When an O atom (neighbours Ga at 1.81 Å (which has 4 O), Ga at 1.92 Å (5 O), In at 2.12 Å (6 O)) in In-Ga-Zn oxide (amorphous, 2:3:1 metal atomic ratio) (quenched sample no. 1, free of defects, convolved with a 1 eV broadening function, energies calibrated on the observed peak of ZnO) is calculated with LAK with a full core hole on r2SCAN geometries (remark: not checked against measurements; a learned potential made the glass), the absolute height of the 1st of 4 peaks in the oxygen K-edge absorption spectrum is 0.88 Mb, the σ_peak (O K-edge, 2nd of 4 peaks) is 0.94 Mb, the O K-edge XANES intensity at the top of peak 3 of 4 (as a cross section) is 0.36 Mb and the O K-edge XAS peak cross-section (peak 4 of 4) is 0.35 Mb.
We ran r2SCAN with a full core hole on an O atom (neighbours Ga at 1.83 Å (which has 4 O), Ga at 1.90 Å (5 O), In at 2.11 Å (6 O)) in amorphous In-Ga oxide (In:Ga = 1:5) (defect-free, quenched sample 5, 1 eV broadening, energy scale calibrated to ZnO's measured peak) (remark: not checked against measurements; a learned potential made the glass) and found that its absolute height of the 1st of 4 peaks in the oxygen K-edge absorption spectrum is 0.98 Mb, its σ_peak (O K-edge, 2nd of 4 peaks) is 0.87 Mb, its O K-edge XANES intensity at the top of peak 3 of 4 (as a cross section) is 0.89 Mb and its O K-edge XAS peak cross-section (peak 4 of 4) is 0.49 Mb.
When an O atom (neighbours Ga at 1.83 Å (which has 4 O), Zn at 1.89 Å (4 O), In at 2.08 Å (5 O)) in In-Ga-Zn oxide (amorphous, 1:2:1 metal atomic ratio) (quenched sample no. 6, free of defects, convolved with a 1 eV broadening function, energies calibrated on the observed peak of ZnO) is calculated with LAK with a full core hole on r2SCAN geometries (remark: not checked against measurements; a learned potential made the glass), the maximum cross section σ_max of the sole O K-edge absorption peak is 0.98 Mb.
We ran r2SCAN with a full core hole on an O atom (neighbours In at 2.11 Å (which has 6 O), In at 2.11 Å (6 O), In at 2.27 Å (6 O), In at 2.64 Å (6 O)) in amorphous In2O3 (defect-free, quenched sample 5, 1 eV broadening, energy scale calibrated to ZnO's measured peak) (remark: not checked against measurements; a learned potential made the glass) and found that its absolute height of the 1st of 4 peaks in the oxygen K-edge absorption spectrum is 1.20 Mb, its σ_peak (O K-edge, 2nd of 4 peaks) is 0.58 Mb, its O K-edge XANES intensity at the top of peak 3 of 4 (as a cross section) is 0.74 Mb and its O K-edge XAS peak cross-section (peak 4 of 4) is 0.32 Mb.
We ran r2SCAN with a full core hole on an O atom (neighbours Ga at 1.85 Å (which has 4 O), In at 2.22 Å (6 O), In at 2.33 Å (6 O), In at 2.38 Å (6 O)) in amorphous In-Ga oxide (In:Ga = 2:1) (defect-free, quenched sample 7, 1 eV broadening, energy scale calibrated to ZnO's measured peak) (remark: not checked against measurements; a learned potential made the glass) and found that its absolute height of the 1st of 2 peaks in the oxygen K-edge absorption spectrum is 1.37 Mb and its σ_peak (O K-edge, 2nd of 2 peaks) is 0.73 Mb.
We ran r2SCAN with a full core hole on an O atom (neighbours Ga at 1.82 Å (which has 5 O), Ga at 1.97 Å (5 O), In at 2.09 Å (5 O)) in In-Ga-O in the amorphous phase (In:Ga at. ratio 1:2) (quenched sample no. 5, free of defects, convolved with a 1 eV broadening function, energies calibrated on the observed peak of ZnO) (remark: not checked against measurements; a learned potential made the glass) and found that its absolute height of the 1st of 2 peaks in the oxygen K-edge absorption spectrum is 0.78 Mb and its σ_peak (O K-edge, 2nd of 2 peaks) is 0.95 Mb.
We ran r2SCAN with a full core hole on an O atom (of a hydroxyl; neighbours Ga at 1.83 Å (which has 4 O), Zn at 2.01 Å (5 O); H at 1.008 Å; 1.01 Å from the defect) at interstitial H (charge +1; as a hydroxyl; nearest metals Ga at 2.3 Å, Ga at 2.4 Å, Zn at 2.5 Å, Zn at 2.6 Å and Ga at 3.1 Å) in In-Ga-Zn oxide (amorphous, 1:4:1 metal atomic ratio) (broadening of 1 eV, energy axis shifted so the ZnO peak matches experiment) (remark: not checked against measurements; a learned potential made the glass) and found that its absolute height of the 1st of 3 peaks in the oxygen K-edge absorption spectrum is 1.24 Mb, its σ_peak (O K-edge, 2nd of 3 peaks) is 1.24 Mb and its O K-edge XANES intensity at the top of peak 3 of 3 (as a cross section) is 0.45 Mb.
When an O atom (neighbours In at 2.09 Å (which has 5 O), In at 2.17 Å (5 O), In at 2.19 Å (6 O), In at 2.35 Å (6 O)) in In-Zn-O in the amorphous phase (In:Zn at. ratio 2:1) (quenched sample no. 7, free of defects, convolved with a 1 eV broadening function, energies calibrated on the observed peak of ZnO) is calculated with r2SCAN with a full core hole (remark: not checked against measurements; a learned potential made the glass), the absolute height of the 1st of 3 peaks in the oxygen K-edge absorption spectrum is 1.21 Mb, the σ_peak (O K-edge, 2nd of 3 peaks) is 0.71 Mb and the O K-edge XANES intensity at the top of peak 3 of 3 (as a cross section) is 0.57 Mb.
When an O atom (neighbours Ga at 1.85 Å (which has 4 O), Ga at 1.92 Å (5 O), Ga at 1.95 Å (5 O)) in a-Ga2O3 (quenched sample no. 8, free of defects, convolved with a 1 eV broadening function, energies calibrated on the observed peak of ZnO) is calculated with r2SCAN with a full core hole (remark: not checked against measurements; a learned potential made the glass), the absolute height of the 1st of 3 peaks in the oxygen K-edge absorption spectrum is 1.18 Mb, the σ_peak (O K-edge, 2nd of 3 peaks) is 0.68 Mb and the O K-edge XANES intensity at the top of peak 3 of 3 (as a cross section) is 0.63 Mb.
When an O atom (neighbours Ga at 1.82 Å (which has 4 O), Ga at 1.83 Å (4 O), In at 2.10 Å (5 O)) in InGaZnO4 in a low-density amorphous state at 5.53 g/cm³ (quenched sample no. 8, free of defects, convolved with a 1 eV broadening function, energies calibrated on the observed peak of ZnO) is calculated with r2SCAN with half a core hole (remark: not checked against measurements; a learned potential made the glass), the absolute height of the 1st of 2 peaks in the oxygen K-edge absorption spectrum is 0.63 Mb and the σ_peak (O K-edge, 2nd of 2 peaks) is 1.29 Mb.
When an O atom (neighbours In at 2.13 Å (which has 4 O), In at 2.21 Å (5 O), In at 2.38 Å (6 O), In at 2.40 Å (5 O); 2.5 Å from the defect) at an O vacancy (charge +2; the missing O was bonded to 4 In; nearest metals In at 2.3 Å, In at 2.5 Å, In at 2.5 Å, In at 3.1 Å and In at 3.6 Å) in In-Ga-Zn oxide (amorphous, 10:1:1 metal atomic ratio) (broadening of 1 eV, energy axis shifted so the ZnO peak matches experiment) is calculated with r2SCAN with half a core hole (remark: not checked against measurements; a learned potential made the glass), the absolute height of the 1st of 3 peaks in the oxygen K-edge absorption spectrum is 1.05 Mb, the σ_peak (O K-edge, 2nd of 3 peaks) is 1.00 Mb and the O K-edge XANES intensity at the top of peak 3 of 3 (as a cross section) is 0.93 Mb.
We ran LAK with a full core hole on r2SCAN geometries on an O atom (of a hydroxyl; neighbours Ga at 1.93 Å (which has 4 O), Ga at 1.98 Å (4 O); H at 0.975 Å; 0.98 Å from the defect) at interstitial H (charge +1; as a hydroxyl; nearest metals Ga at 2.4 Å, Ga at 2.5 Å, Zn at 2.8 Å, In at 3.4 Å and Zn at 3.5 Å) in In-Ga-Zn oxide (amorphous, 1:3:6 metal atomic ratio) (broadening of 1 eV, energy axis shifted so the ZnO peak matches experiment) (remark: not checked against measurements; a learned potential made the glass) and found that its absolute height of the 1st of 3 peaks in the oxygen K-edge absorption spectrum is 2.00 Mb, its σ_peak (O K-edge, 2nd of 3 peaks) is 0.78 Mb and its O K-edge XANES intensity at the top of peak 3 of 3 (as a cross section) is 0.49 Mb.
When an O atom (neighbours Zn at 1.96 Å (which has 4 O), Zn at 1.98 Å (4 O), Zn at 2.13 Å (4 O), In at 2.17 Å (5 O); 2.84 Å from the defect) at an O vacancy (charge 0; the missing O was bonded to 4 Zn; nearest metals Zn at 1.7 Å, Zn at 1.9 Å, Zn at 2.1 Å, Zn at 2.8 Å and Zn at 2.9 Å) in In-Zn-O in the amorphous phase (In:Zn at. ratio 1:5) (broadening of 1 eV, energy axis shifted so the ZnO peak matches experiment) is calculated with LAK with a full core hole on r2SCAN geometries (remark: not checked against measurements; a learned potential made the glass; it may ionize in a larger cell), the absolute height of the 1st of 5 peaks in the oxygen K-edge absorption spectrum is 0.96 Mb, the σ_peak (O K-edge, 2nd of 5 peaks) is 0.88 Mb, the O K-edge XANES intensity at the top of peak 3 of 5 (as a cross section) is 0.86 Mb, the O K-edge XAS peak cross-section (peak 4 of 5) is 0.43 Mb and the O K-edge XAS peak cross-section (peak 5 of 5) is 0.39 Mb.
When an O atom (neighbours Ga at 1.88 Å (which has 5 O), Ga at 1.92 Å (5 O), Ga at 1.93 Å (5 O), In at 2.39 Å (6 O)) in amorphous In-Ga-Zn oxide (In:Ga:Zn = 1:3:2) (defect-free, quenched sample 8, 1 eV broadening, energy scale calibrated to ZnO's measured peak) is calculated with r2SCAN with half a core hole (remark: not checked against measurements; a learned potential made the glass), the absolute height of the 1st of 3 peaks in the oxygen K-edge absorption spectrum is 1.17 Mb, the σ_peak (O K-edge, 2nd of 3 peaks) is 0.71 Mb and the O K-edge XANES intensity at the top of peak 3 of 3 (as a cross section) is 1.09 Mb.
We ran LAK with a full core hole on r2SCAN geometries on an O atom (neighbours In at 2.14 Å (which has 5 O), In at 2.20 Å (6 O), In at 2.26 Å (6 O), In at 2.27 Å (5 O); 3.6 Å from the defect) at an O vacancy (charge +2; the missing O was bonded to 3 In; nearest metals In at 2.3 Å, In at 2.4 Å, In at 2.8 Å, In at 3.6 Å and In at 3.6 Å) in In-Ga-Zn oxide (amorphous, 4:1:1 metal atomic ratio) (broadening of 1 eV, energy axis shifted so the ZnO peak matches experiment) (remark: not checked against measurements; a learned potential made the glass; includes a lasting rearrangement of the glass) and found that its absolute height of the 1st of 2 peaks in the oxygen K-edge absorption spectrum is 0.87 Mb and its σ_peak (O K-edge, 2nd of 2 peaks) is 0.81 Mb.
We ran r2SCAN with a full core hole on an O atom (neighbours Zn at 1.98 Å (which has 4 O), In at 2.11 Å (6 O), In at 2.12 Å (5 O), Zn at 2.21 Å (5 O)) in In-Ga-Zn oxide (amorphous, 3:2:1 metal atomic ratio) (quenched sample no. 6, free of defects, convolved with a 1 eV broadening function, energies calibrated on the observed peak of ZnO) (remark: not checked against measurements; a learned potential made the glass) and found that its absolute height of the 1st of 4 peaks in the oxygen K-edge absorption spectrum is 0.83 Mb, its σ_peak (O K-edge, 2nd of 4 peaks) is 0.84 Mb, its O K-edge XANES intensity at the top of peak 3 of 4 (as a cross section) is 0.54 Mb and its O K-edge XAS peak cross-section (peak 4 of 4) is 0.52 Mb.